Calculated properties

r2SCAN meta-GGA run on (001) GeS₂Sc₃ surface in Immm, 5.6 Å film finished: density of states within about 0.2 eV of the Fermi level = 0.540 states/eV per atom
optB88-vdW run on AlC₂Hf in P4/mmm finished: density of states within about 0.4 eV of the Fermi level = 0.533 states/eV per atom